compound & case & theory & nuclear quadrupole coupling constant (NQCC) of gallium-69 [MHz] & spin-up minus spin-down electron count in the atom's Voronoi cell [electrons] \\
\hline
wurtzite gallium mononitride & rhodium-on-gallium substitution (Rh_Ga), charge 0, spin 1, about C3v symmetry, nucleus: Ga with 4 N at 1.94 to 1.95 Å, 6.39 Å from the atom with the most spin, mean of 6 alike & r²SCAN on HSE06 geometries & 3.08 & 0.001 \\